Within HSE06@PBE, neutral Zr on the Si site (site 1 of 2) in ZrHfSi2O8 [I-4m2] (supercell of 36 atoms) is found to have a calculated maximum gap around the Fermi energy of 6.756 eV and a calculated HOMO-LUMO gap of 6.756 eV.
A slab cut parallel to the (001) plane of ZrSiO4 (thickness ~8 Å, S replacing the outermost O atoms) was studied in DFT (PBE), where its IP equals 5.96 eV.
A two-dimensional structure of HfSeS [Cm] (2 monolayers) was studied in r2SCAN+D3(BJ), where its mean distance to the closest neighbouring atom equals 2.574 Å, its distance between the outermost atomic planes equals 9.292 Å and its average layer-to-layer distance equals 6.113 Å.
a (001)-oriented NiSi surface [Pmmn] (9.4 Å thick film) was studied in DFT (PBE), where its surface energy σ equals 1.48 J/m².
In incorporated on the Sn sublattice in SnGeO4 [Cmmm] (1-in-4 replacement) was studied in DFT (LDA) (remark: doubtful: it includes the strain energy of another functional's geometry), where its ΔE_sub equals 2.12 eV.
NiPd2Sb4 [Cm] was studied in WC, where its V/N equals 20.7 Å^3/atom.
a (111)-oriented C surface [Fd-3m] (d_slab = 16.5 Å, hydrogen termination) was studied in hybrid DFT (HSE06), where its IP equals 4.04 eV.
A sheet of SnPtSe4 [P2/m] (1 layer) was studied in rVV10, where its energy of cleavage equals 0.46 J/m².
Within DFT (PBE), a (010)-oriented SnSiO4 surface [Cmmm] (12.9 Å thick film) is found to have a calculated band gap Eg of 1.48 eV.
Within revPBE+D3(BJ), antiperovskite PbCa3O [Pm-3m] is found to have a maximum zone-centre vibrational frequency of the computational cell of 298.9 cm-1.
Cs3CuAu2Zr3N6 [C222] was studied in DFT (PBE) (remark: doubtful: the cell and its end members may not have kept one structure), where its excess enthalpy over a mechanical mixture of P-4m2 CsCuZrN2 and P-4m2 CsAuZrN2 equals -6.657 meV per atom.
Within DFT (PBE), ZnGePAs [R3m] is found to have a density of electronic states g(E) within roughly 0.4 eV on either side of the Fermi level of 0.245 states/eV per atom.
Within DFT (r2SCAN), Ru6YLaB4 [P6/mmm] is found to have a V/N of 13.4 Å^3/atom.
Within DFT (r2SCAN), GaInS3 [R3c] is found to have a cell length a of 6.386 Å and a lattice parameter c of 17.16 Å.
Within DFT (PBEsol), Ga3In3P3Sb2As [Cm] is found to have a mass density of 5.168 g/cm^3, a mean distance to the closest neighbouring atom of 2.482 Å, a cell length a of 21.64 Å, a cell length b of 4.156 Å, a lattice parameter c of 6.895 Å and a lattice angle β of the conventional cell of 90.00 degrees.
Within DFT (r2SCAN), a (110)-oriented GaP surface (7.8 Å thick film) is found to have an electron affinity of 4.08 eV. As measured, the (110) surface of GaP (F-43m) has an electron affinity of 3.45 eV (single crystal, (110) face, cleaved surface, approximate preliminary value, photoemission).